Computed values

| compound | space group | system | method | remark | result |
|---|---|---|---|---|---|
| amorphous In-Ga-Zn oxide (In:Ga:Zn = 1:2:1) | - | O atom (bonded to 1 Ga and 2 Zn; 2.89 Å from the defect) at an O vacancy (charge 0; the missing O was bonded to 1 In and 2 Ga; nearest metals Ga at 1.5 Å, Ga at 1.8 Å, In at 2.9 Å, In at 2.9 Å and Zn at 3.2 Å) | r2SCAN | not checked against measurements; a learned potential made the glass; with the core hole its sign may differ | initial-state O 1s core-level shift (CLS) from the mean O binding energy in the defect-free film -0.23 eV; O 1s BE shift (initial state only, same atom, defective minus pristine) 0.01 eV |
| zinc-blende GeSi | F4̄3m | niobium at the silicon position (NbSi) | HSE06 | less sure for a partly filled d or f shell | E(0/-1) - E_VBM 0.44 eV |
| 4H-SiC | - | beryllium–beryllium defect pair (BeSi–BeSi), 4H polytype, charge -1, spin 1/2, on the hexagonal site of Si and the hexagonal site of Si, about C1 symmetry, nucleus: Si with 4 C at 1.84 to 1.93 Å, 1.87 Å from the atom with the most spin | DD-PBE0 on HSE06 geometries | the isotropic part lacks core polarization | isotropic hyperfine interaction with the ²⁹Si nucleus 22.4 MHz; axial spin-dipolar term b of the ²⁹Si A-tensor (A∥ = a_iso + 2b) -0.89 MHz |
| rutile-type TiO₂ with 1 W on the Ti sublattice and 2 N on the O sublattice per 16-formula-unit cell | - | lowest-energy ordering among those sampled, stress-free, SG Fmm2, parent rutile axes with a ≤ b, single domain at 0 K under clamped (fixed-strain) conditions | r2SCAN+rVV10 with PBEsol's Born charges and ε∞ | this method missed its lab check; a very soft mode makes the permittivity uncertain along one axis; functionals disagree over twofold along one direction; the cell is polar, so this may be a frozen ferroelectric's response; undoped rutile TiO2 comes out much too soft | min. principal dielectric constant (static) 197; intermediate principal static dielectric constant 295; static dielectric constant ε_s (largest principal component) 1540 |
| aniline adsorbed on GaN(10-10), with one F on each top Ga and one H on each top N | - | adsorbed without dissociation, 1.01/nm² | ωB97M-V//r2SCAN+rVV10 | not checked against measurements | adsorption energy E_ads (negative = exothermic) -0.99 eV |
| m-HfO₂ | - | silicon–silicon defect pair (SiHf–SiHf), μ_tot(q = -2) = 0 μB, μ_tot(q = -3) = 1 μB, q = -2 in a metastable atomic configuration | r2SCAN | a lower electronic state was found; one charge is never the lowest (negative U); the pair isn't bound at some charges; one charge would lose its carrier to a band; from an extrapolated curve; such values missed their lab check | ΔE_rel at q = -3, initial geometry q = -2 1.73 eV |
| glassy InGaZnO₄ | - | O atom (bonded to 1 In, 1 Ga and 1 Zn; 2.86 Å from the defect) at an O vacancy with one H 2.4 Å away (charge -1; as H on metal; the missing O was bonded to 3 In and 1 Ga; the metals nearest to the vacant site are Ga at 1.4 Å, In at 1.9 Å, In at 2.1 Å, In at 2.5 Å and Ga at 3.4 Å) | r2SCAN | such values missed their lab check; a learned potential made the glass; it may ionize in a larger cell; metals trap two of the electrons, and in HSE06 such forms are almost never as stable as charge +1 | electric quadrupole coupling constant C_Q of the O-17 nucleus 5.19 MHz; EFG asymmetry parameter η 0.43 |
| amorphous In-Zn oxide (In:Zn = 1:3) | - | O atom (bonded to 4 Zn; 3.84 Å from the defect) at an O vacancy (charge +2; the missing O was bonded to 1 In and 3 Zn; nearest metals Zn at 2.2 Å, Zn at 2.2 Å, In at 2.6 Å, Zn at 2.6 Å and Zn at 3.5 Å) | r2SCAN | such values missed their lab check; a learned potential made the glass | electric quadrupole coupling constant C_Q of the O-17 nucleus -1.34 MHz; EFG asymmetry parameter η 0.88 |